First-principles data

compound, space group, system, theory, total energy with respect to the Pm configuration with 100% unlike-atom pairs [meV atom⁻¹]
InGaTeS, No. 6, "ordering with Pm symmetry, 0% of pairs unlike", rev-vdW-DF2, 8.020